| Compound | Case | Method | Remark | Core-electron binding energy shift ΔCEBE of In 3d from the In mean in the defect-free film [eV] |
|---|---|---|---|---|
| amorphous InGaZnO4 (cooled at 3 K/ps) | In atom (with a share of the trapped electrons; neighbours O at 2.06, 2.11, 2.14 and 2.25 Å; nearest metal Ga at 2.77 Å; 1.98 Å from the defect) at an O vacancy (charge 0; the missing O was bonded to 2 In, 1 Ga and 1 Zn; nearest metals Ga at 1.5 Å, Zn at 1.8 Å, In at 2.0 Å, In at 2.5 Å and Zn at 3.3 Å) | r2SCAN ΔSCF | not checked against measurements; a learned potential made the glass | -0.16 |